Computed values

| crystal | space group | case | method | remark | result |
|---|---|---|---|---|---|
| densified amorphous SiO2 | - | one Cl2 molecule, at one cell's lowest site, centred 2.48 Å from the nearest atom of the undisturbed glass, closest contact Cl to O 2.61 Å, at rest | r²SCAN+rVV10 | the glass is a bond-switching model; for the intact gas, which may also react with the glass | highest harmonic eigenfrequency of the guest with the glass immobilised 550 cm⁻¹; 2nd highest harmonic normal-mode frequency of the gas species with the glass network fixed 180 cm⁻¹; 3rd highest harmonic frequency from the guest-only partial Hessian 170 cm⁻¹; 4th highest guest harmonic frequency in the frozen-host approximation 120 cm⁻¹; 5th highest guest harmonic frequency in the frozen-host approximation 110 cm⁻¹; 6th highest guest harmonic frequency in the frozen-host approximation 100 cm⁻¹ |
| the gas-phase dissociative ionization e⁻ + Hf(NHMe)(OMe)3 → Hf(NHMe)(OMe)2⁺ + OCH3 + 2 e⁻ | - | - | PBE0-D3(BJ)//ωB97X-D3(BJ) | not checked against measurements | thermodynamic threshold energy at 0 K 10.65 eV |
| a-InGaZnO<sub>4</sub> obtained at a quenching rate of 3 K ps⁻¹ | - | O atom (bonded to 2 In and 1 Ga; 2.71 Å from the defect) at an O vacancy holding one H (charge -1; as H on metal; the missing O was bonded to 2 In and 1 Zn; nearest metals Zn at 1.4 Å, Ga at 1.5 Å, In at 2.4 Å, Zn at 2.9 Å and Zn at 3.5 Å) | r2SCAN | such values missed their lab check; a learned potential made the glass; metals trap two of the electrons, and in HSE06 such forms are almost never as stable as charge +1 | ¹⁷O quadrupolar coupling constant C_Q 5.85 MHz; quadrupole asymmetry parameter η 0.30 |
| amorphous InGaZnO_x (In/Ga/Zn molar ratio 3/1/2) | - | Zn atom (bonded to 4 O at 1.95 to 2.08 Å), defect-free, melt-quenched sample 1 | LAK on r²SCAN geometries | such values missed their lab check; a learned potential made the glass | C_Q(⁶⁷Zn) -18.0 MHz |
| α-Al2O3 | R-3c | Be on Al's site, charge +3, Be relaxed off the site, no free-carrier scattering, 1e20 defects/cm³ | HSE06 (partly with r²SCAN force constants) + T-matrix and Boltzmann transport | the same calculation in r2SCAN missed its lab check on dopants that give free carriers; the defect's scattering is probably a little low | mean defect scattering rate of 2 THz phonons 1.7 ns⁻¹; mean defect scattering rate of 3 THz phonons 9.2 ns⁻¹; mean defect scattering rate of 4 THz phonons 39 ns⁻¹; mean defect scattering rate of 6 THz phonons 130 ns⁻¹; mean defect scattering rate of 8 THz phonons 200 ns⁻¹; mean defect scattering rate of 12 THz phonons 240 ns⁻¹ |
| MoCl + Cl⁺ + 2e⁻ channel in the electron ionization of gas-phase MoCl<sub>2</sub> | - | - | B2GP-PLYP-D3(BJ)//ωB97X-D3(BJ) | not checked against measurements | thermodynamic threshold energy at 0 K 16.84 eV |
| Ru (0001), bare | - | HfI4 adsorbed on a full inhibitor layer of ethanol (bound by EtOH → C2H5O* + ½ H2; 5.7 per nm²), less one molecule per cell,, in-plane cell area 1.57 nm² | transition-state theory on optB88-vdW//r²SCAN+rVV10 | not checked against measurements; it binds more strongly between the inhibitors; with estimated vibrations | log10 k<sub>des</sub> (k<sub>des</sub> in s⁻¹) for desorption of the intact molecule at 150 °C 11.8; log10 k<sub>des</sub> (k<sub>des</sub> in s⁻¹) for desorption of the intact molecule at 250 °C 13.0 |
| porous OSG low-k dielectric (SiCOH) with Si:CH3 = 3:2 (represented by Si<sub>27</sub>C<sub>18</sub>O<sub>45</sub>H<sub>54</sub>) | - | reaction Si-CH3 + HCl → Si-Cl + CH4 of one molecule with one Si-CH3 bond, at one 1.84 Å bond picked for a low transition state, with the attacked Si bonded to O at 1.61, O at 1.63, O at 1.63 and C at 1.84 Å, and the leaving C to 3 H and 1 Si at angles of 111°, 111° and 112° to the bond, at the transition state | r²SCAN+rVV10 | the glass is a bond-switching model | QTAIM charge of the attacked Si center 3.16 e; QTAIM charge of the leaving C atom -0.41 e; partial charge (Bader) on the molecule's Cl -0.71 e; atoms-in-molecules (AIM) net charge of the transferred hydrogen 0.11 e |